Computed values

## CeCs₂IBr₅ (Cm)
SOGGA results
remark: doubtful
directional harmonic mean hole mass ⟨1/mh*⟩⁻¹: 2.922 m_0

## Cs₆TeSO₈F₂ (F-43m)
vdW-DF3-opt1 results
remark: doubtful
directional harmonic mean hole mass ⟨1/mh*⟩⁻¹: 4.210 m_0

## AcCsCl₄ (Fd-3m)
DFT-PBEsol results
remark: doubtful
directional harmonic mean hole mass ⟨1/mh*⟩⁻¹: 2.794 m_0

## AgLiSc₂Se₄ (Ima2)
DFT-r2SCAN results
directional harmonic mean hole mass ⟨1/mh*⟩⁻¹: 0.592 m_0
energy relative to the composition-weighted average of ScAgSe₂ and ScLiSe₂ in their P-421m forms: 0.167 meV per atom

## Cd₃Zn₅Hg₂S₂Te₈ (P1)
GAM results
directional harmonic mean hole mass ⟨1/mh*⟩⁻¹: 0.131 m_0
energy relative to the composition-weighted average of HgZn₄STe₄ and HgCd₄STe₄ in their I-4 forms: 3.403 meV per atom

## La₂SeF₂Cl₂ (R-3m)
r2SCAN+rVV10 results
directional harmonic mean hole mass ⟨1/mh*⟩⁻¹: 0.971 m_0

## TlAl₃Au₄Ti₄ (P-43m)
DFT-PBEsol results
remark: doubtful
directional harmonic mean hole mass ⟨1/mh*⟩⁻¹: 0.783 m_0

## TlLa₂NaSe₃S (Pm)
DFT-PBEsol results
directional harmonic mean hole mass ⟨1/mh*⟩⁻¹: 0.368 m_0
arithmetic mean of the Voigt and Reuss shear moduli: 20.17 GPa
Hill-averaged Young's modulus: 51.53 GPa
ω_max(Γ) of the simulation cell: 211.0 cm-1
energy relative to the composition-weighted average of NaLa₂TlSe₄ and NaLa₂TlS₄ in their P2/m forms: -0.820 meV per atom
VRH Poisson's ratio: 0.278

## Cd₂Mg₂TeS₃ (Cm)
DFT-r2SCAN results
remark: doubtful
directional harmonic mean hole mass ⟨1/mh*⟩⁻¹: 0.481 m_0

## MnYCsBr₆ (P312)
LDA+U+SOC results
remark: doubtful
directional harmonic mean hole mass ⟨1/mh*⟩⁻¹: 3.950 m_0

## AlScRb₂F₄Cl₄ (I4/mmm)
DFT (LDA) results
directional harmonic mean hole mass ⟨1/mh*⟩⁻¹: 1.401 m_0
arithmetic mean of the Voigt and Reuss shear moduli: 32.64 GPa
Hill-averaged Young's modulus: 82.53 GPa
ω_max(Γ) of the simulation cell: 598.3 cm-1
energy relative to the composition-weighted average of RbScF₂Cl₂ and RbAlF₂Cl₂ in their P4/mmm forms: -8.156 meV per atom
VRH Poisson's ratio: 0.264

## Ni₂TiHfSiGe (Cm)
DFT-PBEsol results
remark: doubtful
directional harmonic mean hole mass ⟨1/mh*⟩⁻¹: 0.831 m_0

## AgNa₂PO₄ (I-42m)
DFT-PBEsol results
directional harmonic mean hole mass ⟨1/mh*⟩⁻¹: 1.740 m_0
arithmetic mean of the Voigt and Reuss shear moduli: 21.37 GPa
Hill-averaged Young's modulus: 57.94 GPa
elastic stiffness constant C11: 94.62 GPa
elastic stiffness constant C12: 64.82 GPa

## Sr₂SiGeH₁₂ (R-3m)
PBEsol+D3 results
remark: doubtful
directional harmonic mean hole mass ⟨1/mh*⟩⁻¹: 0.601 m_0

## ScKRbSbTe₄ (P2/m)
DFT-PBEsol results
remark: doubtful
directional harmonic mean hole mass ⟨1/mh*⟩⁻¹: 0.285 m_0

## Zn₂Cd₃S₂Te₃ (Imm2)
DFT-r2SCAN results
directional harmonic mean hole mass ⟨1/mh*⟩⁻¹: 0.290 m_0

## Ga₄SeSTe₄ (Cm)
DFT-PBEsol results
directional harmonic mean hole mass ⟨1/mh*⟩⁻¹: 0.320 m_0
arithmetic mean of the Voigt and Reuss shear moduli: 17.70 GPa
Hill-averaged Young's modulus: 43.56 GPa
ω_max(Γ) of the simulation cell: 357.3 cm-1
energy relative to the composition-weighted average of Ga₂SeTe₂ and Ga₂STe₂ in their Imm2 forms: 0.628 meV per atom
VRH Poisson's ratio: 0.231

## GaHgCdLiTe₄ (I-4)
PBEsol+D3(BJ) results
directional harmonic mean hole mass ⟨1/mh*⟩⁻¹: 0.217 m_0
arithmetic mean of the Voigt and Reuss shear moduli: 12.92 GPa
Hill-averaged Young's modulus: 35.02 GPa
ω_max(Γ) of the simulation cell: 353.4 cm-1
energy relative to the composition-weighted average of LiHg₂GaTe₄ and LiCd₂GaTe₄ in their I-42m forms: 1.061 meV per atom
VRH Poisson's ratio: 0.356

## AsS₂ (C2), 2D sheet, N = 2 layers
rVV10 results
directional harmonic mean hole mass ⟨1/mh*⟩⁻¹: 0.423 m_0

## AlPS₄ (C2/m), 2D sheet, N = 3 layers
rVV10 results
directional harmonic mean hole mass ⟨1/mh*⟩⁻¹: 1.039 m_0

## ZrSrSbAsO₈ (Cm)
DFT-PBEsol results
remark: doubtful
directional harmonic mean hole mass ⟨1/mh*⟩⁻¹: 3.900 m_0

## VSr₃PO₈ (R3m)
DFT-PBEsol results
remark: doubtful
directional harmonic mean hole mass ⟨1/mh*⟩⁻¹: 2.362 m_0

## AlGaBi2V4O16 (P1)
WC results
remark: doubtful
directional harmonic mean hole mass ⟨1/mh*⟩⁻¹: 1.386 m_0

## BeSiSb₂ (I-42d)
DFT-PBEsol results
directional harmonic mean hole mass ⟨1/mh*⟩⁻¹: 0.172 m_0
arithmetic mean of the Voigt and Reuss shear moduli: 41.05 GPa
Hill-averaged Young's modulus: 101.0 GPa
elastic stiffness constant C11: 102.4 GPa
elastic stiffness constant C12: 43.04 GPa